Computed values

BeCdGeS2O2 (space group C2); MS0; CBM effective mass 0.26 mₑ
CdHgTl2Cl2 (space group P-4m2); LDA; calculated VBM–CBM gap 0.00 eV
AuAl (space group Pm-3m); MS1; near-Fermi-level density of states (DOS, window half-width ≈ 0.2 eV) 0.324 states/eV per atom; average band velocity magnitude at E_F 10.92 10⁵ m/s
BaSrBi10 (space group C2/m), +6.75% shear strain between [010] and [100]; vdW-DF2; near-Fermi-level density of states (DOS, window half-width ≈ 0.4 eV) 0.533 states/eV per atom
BaAu (space group R-3m); r²SCAN (remark: without LO-TO splitting); highest optical phonon frequency at Γ 106 1/cm
Mg2Y (space group P6/mmm); HSE06 (remark: without LO-TO splitting); highest optical phonon frequency at Γ 252 1/cm
Al4AsSb3 (space group P3m1); LDA (remark: without LO-TO splitting); highest optical phonon frequency at Γ 358 1/cm
CsTlO2 (space group R-3m); r²SCAN (remark: without LO-TO splitting); highest optical phonon frequency at Γ 412 1/cm
Sc3GaN4 (space group Cmmm), -1.5% biaxial strain in the (010) plane; N12-SX; calculated VBM–CBM gap 1.56 eV
Ba2LaAgF8 (space group I4/mmm); GGA-PBEsol; CBM effective mass 0.66 mₑ
MgRh6Si4 (space group P-6m2); GGA-PBEsol; lowest zone-centre optic mode frequency (negative when imaginary) 113.8 1/cm; 300 K lattice-scattering resistivity in the basal plane 25.17 μΩ-cm; phonon contribution to the c-axis resistivity at 300 K 20.74 μΩ-cm; EPC constant λ 0.238; electron mean free path λ (300 K) 8.934 nm
RbKAg2Te2 (space group P-3m1); WC; calculated VBM–CBM gap 0.44 eV
Sn2GeSiO8 (space group Cmmm); r²SCAN; atomic volume 10.3 Å3/atom
Sn2Si3 (space group Imm2); HSE06 (remark: doubtful); calculated lowest direct band-gap energy E_dir 0.206 eV
Na2LiAg3C6 (space group R32), +2.25% uniaxial strain along [11-20], other dimensions held; HSE06; calculated VBM–CBM gap 3.13 eV
Au5Cu3 (space group P4/mmm); GGA-PBEsol; B_0 171 GPa